Simulation summary

When CH3CCHC adsorbed on Rh(111) is calculated with rev-vdW-DF2, the minimum bond length from adsorbed-species carbon to surface rhodium is 1.93 Å, the d_max(C-C) within the adsorbate is 1.51 Å and the C-H bond length of the adsorbed species is 1.10 Å.